Calculated properties

Within PBEsol, a neutral H interstitial in NaCaIrH6 [F-43m] (72-atom cell, from the pure elements) is found to have a formation energy E_f of 1.9 eV.
Within PBEsol, a neutral Zr-on-Bi antisite in Sc2Zr2BiAs [I4mm] (30-atom cell) is found to have a density of states within about 0.4 eV of the Fermi energy of 0.858 states/eV per atom.
Within r²SCAN+SOC, substitutional bismuth on the tin site (site 2 of 2) in ordered Sn0.375Si0.625 [I-42m] (1 in 15) (remark: doubtful) is found to have a substitutional energy of 1.3 eV.
Fe5Co3 [P4/mmm] was studied in PBEsol, where its density of states within about 0.4 eV of the Fermi energy equals 0.693 states/eV per atom, its spin polarisation in the vicinity of the Fermi level equals -35.55 % and its maximum atom-resolved spin moment equals 2.706 Bohr magnetons.